Simulation summary

| formula | space group | theory | result |
|---|---|---|---|
| MgGa<sub>6</sub>Al | P4/mmm, no. 123 | DFT-r2SCAN | Ga–Ga nearest-neighbor distance 2.44 Å; NN Ga–Al separation 2.70 Å; NN Mg–Ga separation 3.10 Å |
| Cs<sub>4</sub>SrPb<sub>3</sub>F<sub>12</sub> | Im-3m, no. 229 | DFT-r2SCAN | NN Sr–F separation 2.39 Å; NN Pb–F separation 2.41 Å; NN Cs–F separation 3.41 Å |
| La3YCo8P8 | P4/mmm | DFT-r2SCAN | NN Co–P separation 2.20 Å; NN Y–P separation 2.97 Å; NN La–P separation 3.14 Å |
| Y<sub>3</sub>TaRu<sub>4</sub> | P4/mmm, no. 123 | DFT-r2SCAN | NN Ta–Ru separation 2.75 Å; NN Y–Ru separation 2.87 Å |
| La<sub>4</sub>Pd<sub>3</sub>Ga | Pmm2, no. 25 | DFT-r2SCAN | NN Pd–Ga separation 2.88 Å; Pd–Pd nearest-neighbor distance 3.00 Å; NN La–Pd separation 3.07 Å; NN La–Ga separation 3.15 Å |
| FrAuUSe3 | Cmcm | r2SCAN+rVV10 | NN Au–Se separation 2.56 Å; NN U–Se separation 2.86 Å; NN Fr–Se separation 3.68 Å |
| Li<sub>2</sub>Sc<sub>2</sub>ZrSe<sub>6</sub> | C2/m, no. 12 | DFT-r2SCAN | NN Zr–Se separation 2.69 Å; NN Sc–Se separation 2.70 Å; NN Li–Se separation 2.77 Å |
| Cs<sub>6</sub>CaF<sub>8</sub> | R-3, no. 148 | DFT-r2SCAN | NN Ca–F separation 2.28 Å; NN Cs–F separation 2.92 Å |